Calculated properties

[LC-ωPBE-D3(BJ)/SMD//B3LYP-D4 with no outer waters and a literature proton hydration energy] loss of H⁺ from the neutral complex [Mg(C6H6O7)(H2O)3] to give [Mg(C6H5O7)(H2O)3]⁻ in water, ligand, in any protonation state: citrate (remark: the same calculation in ωB97M-V/SMD missed its lab check; the method's mean absolute error on like measurements is 4.1 log units): pKa at 25 °C = 6.2